(10-10)-oriented 4H-SZn surface (P6₃mc, no. 186), d_slab = 16.7 Å; PET-OMat-S (machine-learned potential); surface energy σ: 0.52 J m-2
(001)-oriented N₃NbTi₂ surface (I4/mmm, no. 139), d_slab = 19.2 Å; r2SCAN+rVV10 (remark: doubtful: it includes the strain energy of another functional's geometry); surface energy σ: 1.83 J m-2
AgInSn (Amm2), (010) surface, 6.9 Å film; DFT (r2SCAN) (remark: doubtful: it includes the strain energy of another functional's geometry); surface energy σ: 0.53 J m-2
(110)-oriented β-Li₃Sb surface, d_slab = 13.9 Å; PET-OMat-S (machine-learned potential); surface energy σ: 0.54 J m-2
(100)-oriented PdRb₂Te₂ surface (Immm, no. 71), d_slab = 4.0 Å; rev-vdW-DF2 (remark: doubtful: it includes the strain energy of another functional's geometry); surface energy σ: 0.49 J m-2
(10-10)-oriented GePd₆Si₂ surface (P-62m, no. 189), d_slab = 17.0 Å; optB88-vdW (remark: doubtful: it includes the strain energy of another functional's geometry); surface energy σ: 1.61 J m-2
Fe4Ni (I4/m), (110) surface, 13.5 Å film; PET-OMat-S (machine-learned potential); surface energy σ: 2.55 J m-2
(11-20)-oriented Al₄Bi₂PSb surface (P3m1, no. 156), d_slab = 6.5 Å; DFT (r2SCAN) (remark: doubtful: it includes the strain energy of another functional's geometry); surface energy σ: 0.47 J m-2